We ran spin-polarized r2SCAN+rVV10 on geometries relaxed without spin on polar o-phase (Pca21) Hf0.5Zr0.5O2(001) with RuAl(110) top and bottom contacts shorted together (8 cation planes thick, ordered alloy, CsCl-type RuAl strained to fit the film, abrupt single-domain model, polarization counted from cubic fluorite, with 1/2 O removed and 1/2 F added for each outermost cation at its top interface, polarized toward the top interface) (remark: not checked against measurements; includes any change in the interface's reconstruction) and found that its energy change from the stoichiometric interface (relative to O2 and F2 at 0 K, uncorrected) is -0.25 eV per O replaced.